Calculated properties

Crystal & System & Functional & Remark & Result \\
\hline
α-quartz SiO2(0001) with 9.7 geminal silanols per nm² & etch step (*O)Si(OH)3 + H2O(g) → *OH + Si(OH)4(g) (H2O breaking the last Si-O back bond; once the site has reacted with 1 H2O), 1.44 nm² cell & transition-state theory on r²SCAN+rVV10 & this method missed its lab check on barriers; a higher saddle may lie on the way; the products lie above the transition state & decadic logarithm of the barrier-crossing frequency per vacant site in s⁻¹ from the gas at 1 Torr and 25 °C -11.7; decadic logarithm of the barrier-crossing frequency per vacant site in s⁻¹ from the gas at 1 Torr and 250 °C -6.2; decadic logarithm of the barrier-crossing frequency per vacant site in s⁻¹ from the gas at 1 Torr and 600 °C -3.1; log₁₀ of the surface reaction rate constant k (s⁻¹) from the adsorbed state at 25 °C -11.2; log₁₀ of the surface reaction rate constant k (s⁻¹) from the adsorbed state at 250 °C -1.2; log₁₀ of the surface reaction rate constant k (s⁻¹) from the adsorbed state at 600 °C 4.1 \\
bare (100) surface of MgO & etch step CF3I(g) → CF3 (on 2 Mg and 1 O) + I (on 2 Mg) (CF3I breaking its C-I bond), cell area 1.41 nm² & transition-state theory on RPBE//r²SCAN+rVV10 & not checked against measurements; a lower path may exist & decadic logarithm of the barrier-crossing frequency per vacant site in s⁻¹ from the gas at 1 Torr and 25 °C -42.0; decadic logarithm of the barrier-crossing frequency per vacant site in s⁻¹ from the gas at 1 Torr and 250 °C -23.4; decadic logarithm of the barrier-crossing frequency per vacant site in s⁻¹ from the gas at 1 Torr and 600 °C -13.3 \\
hydroxylated anatase TiO₂(001) surface with 4.7 terminal OH per square nanometre & etch step HCl(g) → Cl (on 1 Ti) + H (on 1 O) (HCl splitting its H-Cl bond, starting over Ti and O), 1.28 nm² supercell & transition-state theory on RPBE//r²SCAN+rVV10 & not checked against measurements & common logarithm of the reaction frequency per free site in s⁻¹ at 25 °C, gas supplied at 1 Torr -4.2; common logarithm of the reaction frequency per free site in s⁻¹ at 250 °C, gas supplied at 1 Torr -1.1; common logarithm of the reaction frequency per free site in s⁻¹ at 600 °C, gas supplied at 1 Torr 0.6 \\
Cl-covered Si(001)-2×1 & reaction BH3(g) + Cl* → BH2* + HCl(g) (exchange with a surface group; the two bonds swap partners) at a surface Si atom, 2.36 nm² cell & transition-state theory on r²SCAN+rVV10 & not checked against measurements & log10 of the number of barrier crossings per second per free site from the gas at 1 Torr and 400 °C -9.0; log10 of the number of barrier crossings per second per free site from the gas at 1 Torr and 600 °C -6.2; log10 of the number of barrier crossings per second per free site from the gas at 1 Torr and 800 °C -4.4; log10 of the number of barrier crossings per second per free site from the gas at 1 Torr and 1000 °C -3.2 \\
H-passivated Ge(001)-(2×1) & reaction SiCl2(g) + H* → SiHCl2* (insertion in a surface bond) at a surface Sn atom next to Ge, 2.56 nm² supercell & transition-state theory on HSE06-D3(BJ)//r²SCAN+rVV10 & not checked against measurements & log10 of the number of barrier crossings per second per free site from the gas at 1 Torr, 300 °C 4.7; log10 of the number of barrier crossings per second per free site from the gas at 1 Torr, 400 °C 4.2; log10 of the number of barrier crossings per second per free site from the gas at 1 Torr, 500 °C 3.9; log10 k (s⁻¹) for barrier crossing from the adsorbed state, 300 °C 8.4; log10 k (s⁻¹) for barrier crossing from the adsorbed state, 400 °C 9.1; log10 k (s⁻¹) for barrier crossing from the adsorbed state, 500 °C 9.6 \\
GaAs (001) (clean, c(4x4) alpha phase) & reaction AsH3(g) → AsH2* + H* (dissociative adsorption; AsH2 goes to the Ga atom and H to the As atom) at the two atoms of one dimer (bare Ga and bare As), central dimer of the block, 1.28 nm² surface cell & transition-state theory on r²SCAN+rVV10 & this method missed its lab check on barriers & log10 of the number of barrier crossings per second per free site from the gas at 1 Torr, 400 °C -1.5; log10 of the number of barrier crossings per second per free site from the gas at 1 Torr, 550 °C -0.7; log10 of the number of barrier crossings per second per free site from the gas at 1 Torr, 700 °C -0.1; log10 k (s⁻¹) for barrier crossing from the adsorbed state, 400 °C 4.4; log10 k (s⁻¹) for barrier crossing from the adsorbed state, 550 °C 6.0; log10 k (s⁻¹) for barrier crossing from the adsorbed state, 700 °C 7.0 \\
β-Si3N4(0001) with 6.0 NH2 and 6.0 NH per nm² & reaction N-MoF5* + NH3 → N-MoF4(NH2)* + HF (co-reactant's ligand exchange; following N-H* + MoF6 → N-MoF5* + HF; the grafted Mo is bonded to one N of the surface; one surface proton has also moved), 1.50 nm² cell & transition-state theory on RPBE//r²SCAN+rVV10 & r2SCAN+rVV10 missed its lab check on barriers; the products lie above the transition state; the saddle may be that of another motion & log10 of the number of barrier crossings per second per free site from the gas at 1 Torr, 100 °C -11.5; log10 of the number of barrier crossings per second per free site from the gas at 1 Torr, 200 °C -9.0; log10 of the number of barrier crossings per second per free site from the gas at 1 Torr, 300 °C -7.3; log10 of the number of barrier crossings per second per free site from the gas at 1 Torr, 400 °C -6.1 \\
otherwise bare Si(001)-2×1 surface with a full top layer of Ge atoms & reaction SiH4(g) → SiH3* + H* (dissociative adsorption) at the two atoms of one dimer (bare Ge and bare Ge), 2.36 nm² supercell & transition-state theory on RPBE//r²SCAN+rVV10 & r2SCAN+rVV10 missed its lab check on barriers & log10 of the number of barrier crossings per second per free site from the gas at 1 Torr, 400 °C -2.7; log10 of the number of barrier crossings per second per free site from the gas at 1 Torr, 600 °C -1.3; log10 of the number of barrier crossings per second per free site from the gas at 1 Torr, 800 °C -0.3; log10 of the number of barrier crossings per second per free site from the gas at 1 Torr, 1000 °C 0.3 \\
otherwise hydrogen-covered GaN(0001) surface & reaction GaCl(g) + NH2* → NH(GaHCl)* (insertion in a surface bond) at a surface Ga atom, 0.75 ML H coverage, H on an adjacent Ga, 1.05 nm² surface cell & transition-state theory on r²SCAN+rVV10 & not checked against measurements; the surface rearranged as it relaxed & log10 of the number of barrier crossings per second per free site from the gas at 1 Torr, 900 °C -0.6; log10 of the number of barrier crossings per second per free site from the gas at 1 Torr, 1100 °C -0.1; log10 k (s⁻¹) for barrier crossing from the adsorbed state, 700 °C -1.3; log10 k (s⁻¹) for barrier crossing from the adsorbed state, 900 °C 1.2; log10 k (s⁻¹) for barrier crossing from the adsorbed state, 1100 °C 3.0 \\
4H-SiC(0001̄) that is otherwise covered with H & reaction C2H4(g) → C2H4* (addition to dangling bonds; one C atom bonds to the bare site) at a bare C atom, H on an adjacent C, 0.98 nm² surface cell & transition-state theory on HSE06-D3(BJ)//r²SCAN+rVV10 & r2SCAN+rVV10 missed its lab check on barriers & log10 of the number of barrier crossings per second per free site from the gas at 1 Torr, 1100 °C 3.1; log10 of the number of barrier crossings per second per free site from the gas at 1 Torr, 1350 °C 3.2; log10 of the number of barrier crossings per second per free site from the gas at 1 Torr, 1600 °C 3.2 \\
otherwise H-covered Ge(001)-2×1 & reaction Si3H8(g) → SiH(SiH3)2* + H* (dissociative adsorption) at the two atoms of one dimer (bare Ge and bare Ge), 2.56 nm² cell & transition-state theory on HSE06-D3(BJ)//r²SCAN+rVV10 with a ωB97M-V cluster correction & r2SCAN+rVV10 missed its lab check on barriers & log10 of the number of barrier crossings per second per free site from the gas at 1 Torr, 300 °C 0.0; log10 of the number of barrier crossings per second per free site from the gas at 1 Torr, 400 °C 0.1; log10 of the number of barrier crossings per second per free site from the gas at 1 Torr, 500 °C 0.2; log10 k (s⁻¹) for barrier crossing from the adsorbed state, 300 °C 5.8; log10 k (s⁻¹) for barrier crossing from the adsorbed state, 400 °C 6.8; log10 k (s⁻¹) for barrier crossing from the adsorbed state, 500 °C 7.6 \\